- Ho₄In₂O₉ (Cmc2₁, orthorhombic): the free ion's multiplets free f ion's effective moment at 300 K 10.5 μB
- Sm₈Si₄O₁₄Te₅Se (I4₁/amd, tetragonal): the free ion's multiplets free f ion's effective moment at 300 K 1.6 μB